Calculated properties

An Al_Hf-Ti_Hf pair in HZO (Pc, No. 7) (atomically ordered alloy, global-minimum geometry for each charge state q) was studied in hybrid DFT (HSE06) (remark: not checked against measurements), where its change in formation energy at a hydrostatic volume change of -1.5% (charge -1, Fermi level at the valence band top) equals -115 meV, its change in formation energy at a hydrostatic volume change of +1.5% (charge -1, Fermi level at the valence band top) equals 79 meV, its change in formation energy at -2% biaxial strain in the (001) plane (charge -1, Fermi level at the valence band top) equals -260 meV, its change in formation energy at +2% biaxial strain in the (001) plane (charge -1, Fermi level at the valence band top) equals -59 meV, its change in formation energy at -1% strain under uniaxial stress along [100] (charge -1, Fermi level at the valence band top) equals 18 meV and its change in formation energy at +1% strain under uniaxial stress along [100] (charge -1, Fermi level at the valence band top) equals -50 meV.
A Ca_Hf-S_O pair in m-hafnium oxide (lowest-energy configuration for each charge state) was studied in hybrid DFT (HSE06) (remark: not checked against measurements), where its change in formation energy at a hydrostatic volume change of -1.5% (charge +2, Fermi level at the valence band top) equals 297 meV, its change in formation energy at a hydrostatic volume change of +1.5% (charge +2, Fermi level at the valence band top) equals -319 meV, its change in formation energy at -2% biaxial strain in the (001) plane (charge +2, Fermi level at the valence band top) equals 604 meV, its change in formation energy at +2% biaxial strain in the (001) plane (charge +2, Fermi level at the valence band top) equals -725 meV, its change in formation energy at -1% strain under uniaxial stress along [100] (charge +2, Fermi level at the valence band top) equals 112 meV and its change in formation energy at +1% strain under uniaxial stress along [100] (charge +2, Fermi level at the valence band top) equals -120 meV.
Within hybrid DFT (HSE06), a N_O-Ta_Zr pair in m-zirconia (lowest-energy configuration for each charge state) (remark: the pair may not be bound; the supercell may bias an open shell's anisotropy; not checked against measurements) is found to have a change in formation energy at a hydrostatic volume change of -1.5% (charge +3, Fermi level at the valence band top) of 0 meV, a change in formation energy at a hydrostatic volume change of +1.5% (charge +3, Fermi level at the valence band top) of -26 meV, a change in formation energy at -2% biaxial strain in the (001) plane (charge +3, Fermi level at the valence band top) of -327 meV, a change in formation energy at +2% biaxial strain in the (001) plane (charge +3, Fermi level at the valence band top) of 59 meV, a change in formation energy at -1% strain under uniaxial stress along [100] (charge +3, Fermi level at the valence band top) of -44 meV and a change in formation energy at +1% strain under uniaxial stress along [100] (charge +3, Fermi level at the valence band top) of 43 meV.
Within hybrid DFT (HSE06), a Zn_Ga-Be_i pair in gallium nitride (lowest-energy configuration for each charge state) (remark: not checked against measurements) is found to have a change in formation energy at a hydrostatic volume change of -1.5% (charge +1, Fermi level at the valence band top) of 122 meV, a change in formation energy at a hydrostatic volume change of +1.5% (charge +1, Fermi level at the valence band top) of -120 meV, a change in formation energy at -2% biaxial strain in the (001) plane (charge +1, Fermi level at the valence band top) of 170 meV, a change in formation energy at +2% biaxial strain in the (001) plane (charge +1, Fermi level at the valence band top) of -42 meV, a change in formation energy at -1% strain under uniaxial stress along [100] in the most favourable orientation (charge +1, Fermi level at the valence band top) of 60 meV and a change in formation energy at +1% strain under uniaxial stress along [100] in the most favourable orientation (charge +1, Fermi level at the valence band top) of 4 meV.
Within hybrid DFT (HSE06), a C_Si-C_Si pair in 4H-silicon carbide (lowest-energy configuration for each charge state) (remark: a charge isn't stable at this strain; not checked against measurements) is found to have a change in formation energy at a hydrostatic volume change of -1.5% (charge +1, Fermi level at the valence band top) of -349 meV and a change in formation energy at -2% biaxial strain in the (001) plane (charge +1, Fermi level at the valence band top) of -712 meV.
Within hybrid DFT (HSE06), an Al_Zn-Na_Zn pair in zinc oxide (lowest-energy configuration for each charge state) (remark: not checked against measurements) is found to have a change in formation energy at a hydrostatic volume change of -1.5% (charge 0) of 14 meV, a change in formation energy at a hydrostatic volume change of +1.5% (charge 0) of -18 meV, a change in formation energy at -2% biaxial strain in the (001) plane (charge 0) of 54 meV, a change in formation energy at +2% biaxial strain in the (001) plane (charge 0) of -75 meV, a change in formation energy at -1% strain under uniaxial stress along [100] in the most favourable orientation (charge 0) of 2 meV and a change in formation energy at +1% strain under uniaxial stress along [100] in the most favourable orientation (charge 0) of -20 meV.
Within hybrid DFT (HSE06), the point defect Sc_Al in aluminum arsenide (lowest-energy configuration for each charge state) (remark: not checked against measurements) is found to have a change in formation energy at a hydrostatic volume change of -1.5% (charge 0) of 78 meV, a change in formation energy at a hydrostatic volume change of +1.5% (charge 0) of -76 meV, a change in formation energy at -2% biaxial strain in the (001) plane (charge 0) of 94 meV, a change in formation energy at +2% biaxial strain in the (001) plane (charge 0) of -119 meV, a change in formation energy at -1% strain under uniaxial stress along [110] (charge 0) of 24 meV and a change in formation energy at +1% strain under uniaxial stress along [110] (charge 0) of -28 meV.
Within hybrid DFT (HSE06), Li on Be's site next to interstitial H in wurtzite BeO (P63mc) (in its lowest form at each charge) (remark: the pair may not be bound; not checked against measurements) is found to have a change in formation energy at a hydrostatic volume change of -1.5% (charge -2, Fermi level at the valence band top) of 273 meV, a change in formation energy at a hydrostatic volume change of +1.5% (charge -2, Fermi level at the valence band top) of -270 meV, a change in formation energy at -2% biaxial strain in the (001) plane (charge -2, Fermi level at the valence band top) of 542 meV, a change in formation energy at +2% biaxial strain in the (001) plane (charge -2, Fermi level at the valence band top) of -807 meV, a change in formation energy at -1% strain under uniaxial stress along [100] in the most favourable orientation (charge -2, Fermi level at the valence band top) of 112 meV and a change in formation energy at +1% strain under uniaxial stress along [100] in the most favourable orientation (charge -2, Fermi level at the valence band top) of -158 meV.
A C_Al-Mg_Al pair in alpha-alumina (R-3c, No. 167) (lowest-energy configuration for each charge state) was studied in hybrid DFT (HSE06) (remark: the supercell may bias an open shell's anisotropy; not checked against measurements), where its change in formation energy at a hydrostatic volume change of -1.5% (charge -1, Fermi level at the valence band top) equals 87 meV, its change in formation energy at a hydrostatic volume change of +1.5% (charge -1, Fermi level at the valence band top) equals -96 meV, its change in formation energy at -2% biaxial strain in the (001) plane (charge -1, Fermi level at the valence band top) equals -175 meV, its change in formation energy at +2% biaxial strain in the (001) plane (charge -1, Fermi level at the valence band top) equals -125 meV, its change in formation energy at -1% strain under uniaxial stress along [100] in the most favourable orientation (charge -1, Fermi level at the valence band top) equals -44 meV and its change in formation energy at +1% strain under uniaxial stress along [100] in the most favourable orientation (charge -1, Fermi level at the valence band top) equals -28 meV.